Simulation summary

According to r2SCAN+rVV10, the (021) surface of Ag8In7RhTe8Se8 in C2 has an E_surf of 0.45 J/m2.
According to PBEsol, β-CdP2 in P43212 has a formation energy per atom of -0.12 eV atom⁻¹.